Calculations on one impact of a neutral 25 eV He atom on Si(100)-(2×1):Cl with one Cl per dimer Si atom (normal incidence at 0 K, aimed 0.1 Å off the highest Si, the path missing an Cl 1.9 Å above the top by 0.75 Å and a top-level Si by 0.10 Å, z measured downward from the host's highest atom, negative above it) with r2SCAN molecular dynamics (remark: one trajectory, not a mean) yield a total kinetic energy of the slab atoms after 0.4 fs of 0.00 eV, a total kinetic energy of the slab atoms after 2.2 fs of 0.00 eV, a total kinetic energy of the slab atoms after 4.2 fs of 0.01 eV, a total kinetic energy of the slab atoms after 6.3 fs of 0.24 eV, a total kinetic energy of the slab atoms after 9 fs of 1.88 eV and a total kinetic energy of the slab atoms after 11.2 fs of 2.82 eV. With r2SCAN molecular dynamics, we obtain for one impact of a neutral 25 eV Xe atom on fluorinated monoclinic HfO2(-111), with 18.3 F per nm² (incident along the normal, on a line that passes 1.14 Å from F 1.0 Å above the top and 1.30 Å from Hf 0.5 Å below the top, slab at 0 K, depths below the host's highest atom, negative above it) (remark: the total energy wasn't well conserved; one trajectory, not a mean) a total kinetic energy of the slab atoms after 1.3 fs of 0.00 eV, a total kinetic energy of the slab atoms after 11.6 fs of 0.00 eV, a total kinetic energy of the slab atoms after 22.3 fs of 0.04 eV, a total kinetic energy of the slab atoms after 33.1 fs of 0.89 eV, a total kinetic energy of the slab atoms after 47.1 fs of 2.72 eV and a total kinetic energy of the slab atoms after 63.2 fs of 6.54 eV. Calculations on one impact of a neutral 25 eV Ar atom on α-quartz SiO2(0001) with 9.7 geminal silanols per nm², after 6.3 exchanges per nm² of OH for Cl (incident along the normal, on a line that passes 1.52 Å from Cl 0.7 Å above the top and 1.33 Å from O 2.2 Å below the top, slab at 0 K, depths below the host's highest atom, negative above it) with r2SCAN molecular dynamics (remark: one trajectory, not a mean) yield a total kinetic energy of the slab atoms after 478.9 fs of 4.32 eV, a total kinetic energy of the slab atoms after 519.4 fs of 3.57 eV and a total kinetic energy of the slab atoms after 559.9 fs of 3.40 eV. With r2SCAN molecular dynamics, we obtain for one impact of a neutral 50 eV Ar atom on chlorine-terminated Si0.5Ge0.5 (100) in the 2×1 reconstruction with singly capped dimer atoms (polar angle 75° from the surface normal, flight line 1.96 Å from Cl 2.0 Å over the top and 1.78 Å from Cl 1.9 Å over the top, slab temperature 0 K, depth = distance below the highest host atom, negative if above) (remark: one trajectory, not a mean) a total kinetic energy of the slab atoms after 25.9 fs of 0.00 eV, a total kinetic energy of the slab atoms after 30.1 fs of 0.00 eV, a total kinetic energy of the slab atoms after 39.4 fs of 0.35 eV, a total kinetic energy of the slab atoms after 51.4 fs of 0.64 eV, a total kinetic energy of the slab atoms after 81.6 fs of 1.65 eV and a total kinetic energy of the slab atoms after 112 fs of 1.69 eV.